Calculated properties

According to r²SCAN, ZrO₂ in the monoclinic P21/c phase with cation-site fractions of 6.25% Y and 3.12% Ge and a compensating O-site vacancy fraction of 1.56% (stress-free, one quasi-random Zr29Y2GeO63 cell) has a ⟨ε^S⟩, static relative permittivity of 19.7, a smallest principal value of εr^S (static) of 16.7, an intermediate principal low-frequency dielectric constant at constant strain, ionic plus electronic of 20.5 and a largest eigenvalue of the static dielectric tensor at fixed strain of 22.0. According to optB88-vdW//r2SCAN+rVV10, (cyclopentadienyl)trimethoxohafnium adsorbed on a full inhibitor layer of acetic acid (bound by AcOH → C2H3O2* + ½ H2; 7.6 per nm²), less one molecule per cell, on pristine Ru(0001) (1.57 nm² cell) (remark: not checked against measurements) has a molecular adsorption energy (negative if bound) of -0.96 eV. At the CCSD(T)//ωB97X-D3(BJ) level, the gas-phase dissociative electron attachment e⁻ + Sb(vinyl)Cl2 → Sb(vinyl)Cl + Cl⁻ (remark: not checked against measurements) shows a 0 K thermochemical threshold energy of -0.18 eV. At the ωB97M-V/C-PCM//B3LYP-D4 with no outer waters level, the aqueous equilibrium [Ba(H2O)9]²⁺ + H3SiO4⁻ ⇌ [Ba(H3SiO4)(H2O)7]⁺ + 2 H2O (ligand, in any protonation state: silicate) (remark: the same calculation in ωB97M-V/SMD missed its lab check) shows a binding constant expressed as log10 K at 25 °C of 7.5. According to rev-vdW-DF2, CH₃CH₂CH₂CH₃ adsorbed on the Al/Sc-terminated Al₃Sc(111) surface (remark: this method missed its lab check) has a binding energy to the surface (negative if bound) of -0.43 eV and an E_f (vs. CH₄(g), H₂(g)) of 1.53 eV. At the optB88-vdW//r2SCAN+rVV10 level, the reaction Ru(EtCp)(C7H8)* + H2 → RuH(C7H8)* + EtCpH on Cu2O(100) with 5.6 bridging OH per nm² (a model of copper's native oxide), carrying the product of Ru(EtCp)2 → C14H17Ru* + H* (by C-H scission, and then H2O leaves to the gas, taking the surface's OH with it) (1.43 nm² cell) (remark: not checked against measurements; the precursor's own reaction is doubtful; the reference surface relaxed to a lower form; the surface rearranged as it relaxed) shows an activation barrier relative to the adsorbed state of 1.83 eV, a ΔETS (vs. separated reactants) of 1.70 eV, an energy change of reaction from isolated reactants to adsorbed products of 1.57 eV, an energy of the separated products relative to the separated reactants of 2.52 eV and a byproduct desorption energy, E_des of 0.95 eV. According to optB88-vdW//rev-vdW-DF2, the reaction Al(CH3)3* → Al(CH3)2* + CH3* on Al-terminated θ-CuAl2(001) precovered with 2.2 dmap per nm² (1.83 nm² cell, dmap: 1-dimethylamino-2-propoxide) (remark: the same calculation in rev-vdW-DF2 missed its lab check on clean surfaces' barriers; the surface itself rearranges; the layer rearranges into a higher form than its reference, and a lower one may exist; getting through the layer probably has a higher barrier) has a reaction barrier measured from the adsorbed reactant of 1.06 eV and an apparent activation energy relative to the gas-phase reactant of -0.22 eV. According to r2SCAN on r2SCAN+rVV10 geometries, a surface O atom (bonded to Si, and to Hf of the adsorbate; 0.1 Å above the adsorbate-free surface's top heavy atom) beside the adsorbed product of the step O-H* + HfCp2Me2 → O-Hf(C5H5)2Me* + CH4 on OH-terminated α-cristobalite SiO₂(101) bearing 4.9 single Si–OH groups per square nanometer (coverage 0.61 per nm²) (remark: the product may have lower forms) has a Bader charge on O in the ground state of -1.47 e and a Bader charge on O in the core-hole state, including the charge of the hole of -0.84 e. According to LAK on r2SCAN geometries, an O atom (bonded to 1 In and 2 Zn; to 2 In and 2 Zn without the defect; 2.75 Å from the defect) at interstitial H (charge -1; as a hydroxyl; nearest metals Zn at 2.5 Å, Zn at 2.5 Å, Zn at 2.6 Å, In at 2.7 Å and In at 2.7 Å) in In-Ga-Zn oxide (amorphous, 2:1:3 metal atomic ratio) (remark: such values missed their lab check; a learned potential made the glass; metals trap two of the electrons, and in HSE06 such forms are almost never as stable as charge +1; includes a lasting rearrangement of the glass) has an oxygen-17 quadrupolar coupling C_Q of 3.73 MHz. According to harmonic transition-state theory on r2SCAN+rVV10//rev-vdW-DF2, the CH₂CCCH₂CHC* + O* → CH₂CCCHCHC* + OH* step on the (211) surface of Ir (remark: the same calculation in rev-vdW-DF2 missed its lab check on barriers) has a common logarithm of the rate constant of the forward reaction in s⁻¹ per site, at 200 °C and unit coverages of 0.9, a common logarithm of the rate constant of the forward reaction in s⁻¹ per site, at 300 °C and unit coverages of 3.0, a common logarithm of the rate constant of the forward reaction in s⁻¹ per site, at 400 °C and unit coverages of 4.4 and a log10(k_rev/s⁻¹) at 300 °C, per site at unit coverages of 1.6. At the HSE06 level, polar orthorhombic (Pca21) ZrO2 with Y on 9.38% of the cation sites and V on 9.38% of the cation sites (stress-free, one quasi-random Zr26Y3V3O64 cell, single domain, axis 1 the long one and 3 along the polarization as counted from fluorite) (remark: not checked against measurements; the polar phase is strongly distorted; functionals disagree widely) shows a d33,f piezo coefficient of a clamped thin film (c-axis direction) of -8.75 pm/V. At the r2SCAN+rVV10 level, a shorted capacitor of tetragonal (P4mm) BaTiO3 (001) between MoO2-ended SrMoO3(001) electrodes (17 cation planes thick, ending in BaO, cubic perovskite SrMoO3 strained to fit the film, abrupt single-domain model) (remark: the same calculation in HSE06 missed its lab check; carriers spilled into the film in r2SCAN+rVV10, so barriers and fields reflect a pinned band edge, not the interface) shows a conduction-band offset from the electrode Fermi level (P away from the interface) of 0.23 eV, an electron Schottky barrier height with polarization pointing toward the interface of -0.33 eV, a hole barrier height for polarization directed away from the interface of 1.98 eV and a hole Schottky barrier height with polarization pointing toward the interface of 2.54 eV. According to r2SCAN (VASP), F in an interstitial site at the intrinsic (111) stacking fault in Al (space group Fm3̄m, cubic) (relative to its lowest site in the bulk) (remark: not checked against measurements) has a relative energy of the site adjacent to 3 aluminum atoms at a distance of 1.1 Å from the middle of the fault of 0.189 eV, a relative energy of the site adjacent to 3 aluminum atoms at a distance of 1.2 Å from the middle of the fault of 0.317 eV, a relative energy of the site adjacent to 4 aluminum atoms at a distance of 2.9 Å from the middle of the fault of -0.013 eV and a relative energy of the site adjacent to 4 aluminum atoms at a distance of 4.1 Å from the middle of the fault of -0.011 eV. At the HSE06 level, wurtzite-type ZnO with calcium substituted on 25% of the cation sites (stress-free, one quasi-random Zn36Ca12O48 cell) (remark: not checked against measurements) shows an ε⊥^S (static, E ⊥ c) of 8.02 and a κ33 (static, fixed strain) of 9.86. According to DD-r2SCAN, the Ge–vacancy pair in diamond cubic Si (net spin 1 μB at charge -1 and 0 μB at charge -2, in a metastable form at charge -1) has a ΔQ in the one-dimensional configuration coordinate diagram (-1/-2) of 6.06 amu^½ Å and a peak atomic displacement for the -1/-2 charge-state pair of 0.74 Å. According to HSE06, an O atom (bonded to 1 Ga at 1.78 Å and 2 Zn at 1.95 to 1.96 Å; 4.0 Å from the defect's centre; 1.3 Å into the amorphous InGaZnO4 from the interface) at an O vacancy with added N (charge +2; spin moment 1 μB; 2.6 Å into the amorphous InGaZnO4 from the interface) in a stack of non-crystalline Al₂O₃ layer over a non-crystalline InGaZnO₄ underlayer (remark: one small model of the interface; includes a wider rearrangement of the stack; atoms move off their sites) has a ground-state O partial charge from intrinsic atomic orbitals of -1.08 e. According to B2GP-PLYP-D3(BJ)//ωB97X-D3(BJ), the gas-phase electron-impact dissociative ionization MoSCl₂ + e⁻ → S⁺ + MoCl₂ + 2e⁻ (remark: not checked against measurements; spin-contaminated) has a 0 K thermochemical threshold energy of 15.03 eV. According to r2SCAN on HSE06 geometries, a complex of substitutional In on the Hf site and an O vacancy in baddeleyite-type HfO₂ (charge 0, spin 1/2, on the O site with 3 Hf at a mean 2.08 Å, about C1 symmetry) (remark: this charge is never the stable one) has a total hafnium spin population of 0.26 electrons, a total indium spin population of 0.32 electrons and a total oxygen spin population of 0.42 electrons. According to rev-vdW-DF2, the reaction Ti(CH3CH(CH2)CH3)CpCl2* → Ti(CH3C(CH2)CH3)CpCl2* + H* on Al-terminated Al3Ti(110) (remark: the barrier may be too low, as DFT didn't follow the whole path) has a dTS(C-H), breaking bond of 1.72 Å, a ν‡ (magnitude of the imaginary frequency, fixed slab) of 647 1/cm, a net charge on the adsorbate at the saddle point (Bader partitioning) of -1.01 e and a ZPE correction to the forward barrier of -0.07 eV. According to r2SCAN+rVV10, the etch step *AuF2 + *F → AuF3(g) (the Au is an adatom, and takes F from the terrace) on Au(111) with 3.4 F per nm² on its terrace (1.16 nm² cell) (remark: not checked against measurements) has a reaction energy including product desorption of 3.47 eV, a ΔE to the adsorbed final state, prior to desorption of 0.64 eV and a reaction energy of the product desorption step of 2.82 eV. At the r2SCAN+rVV10 level, lithium adatom on free-standing monolayer hexagonal BN (remark: not checked against measurements) shows a formation energy of the neutral defect relative to bulk bcc Li of 1.47 eV. According to r2SCAN+rVV10, the reaction H2 → H* + H* (dissociative adsorption) on Mo(110), with half a layer of O in threefold hollows (2×1) (1.12 nm² cell) has a qB(reacting Mo, TS) of 0.52 e and a qB(reacting O, TS) of -1.09 e. According to HSE06, V_O + 2 Cl near the a-SiO₂/a-InGaZnO₄ interface (0.8 Å into the amorphous InGaZnO4 from interface 1) (remark: one site in one model; this method missed its lab check) has an isotropic hyperfine coupling constant A_iso of the 35Cl nucleus with the most spin density, charge state +1 of 13.0 MHz. According to transition-state theory on rev-vdW-DF2//r2SCAN+rVV10, the reaction Mo(PhEt)2 → Mo(PhEt)* + PhEt (Mo(PhEt)2 = bis(ethylbenzene)molybdenum) on monoclinic ZrO₂(1̄11), hydroxylated (4.5 bridging OH per nm²) (1.33 nm² cell, gas at 10 Pa) (remark: this method missed its lab check on sticking probabilities; a higher saddle may lie on the way; a lower path may exist; an upper limit) has a log10 of the net rate per site in s⁻¹ at 150 °C, ignoring competing reactions of -12.9, a log10 of the net rate per site in s⁻¹ at 250 °C, ignoring competing reactions of -10.6, a log10 of the net rate per site in s⁻¹ at 350 °C, ignoring competing reactions of -9.1 and a log10 of the net rate per site in s⁻¹ at 450 °C, ignoring competing reactions of -7.9.